Computed values

| Crystal | Case | Functional | Remark | Result |
|---|---|---|---|---|
| free-standing (110) slab of cubic (Fm-3m) ZrO2 with 8 cation layers | with 3 H2O taken up on each face per 36 Å² cell | r2SCAN+rVV10 | not checked against measurements; the film left that phase as it relaxed, and what it became depends on the search; some molecules are loosely bound and turn easily; sensitive to the arrangement of H | mean cation Bader charge QB in cation layer 1 from the higher-vacuum-level side 2.69 e; mean cation Bader charge QB in cation layer 2 from the higher-vacuum-level side 2.68 e; mean cation Bader charge QB in cation layer 3 from the higher-vacuum-level side 2.68 e; mean cation Bader charge QB in cation layer 4 from the higher-vacuum-level side 2.68 e; mean cation Bader charge QB in cation layer 5 from the higher-vacuum-level side 2.68 e; mean cation Bader charge QB in cation layer 6 from the higher-vacuum-level side 2.68 e |
| a free-standing (100) film of 6 cation layers cut from rutile (P42/mnm) GeO2 | 2×2 cell, with 3 H2O taken up on each face per 51 Å² cell | r2SCAN+rVV10 | not checked against measurements | average Bader charge on the cations of cation plane 1, counting inwards from the surface (mean of the two sides) 2.51 e; average Bader charge on the cations of cation plane 2, counting inwards from the surface (mean of the two sides) 2.59 e; average Bader charge on the cations of cation plane 3, counting inwards from the surface (mean of the two sides) 2.59 e |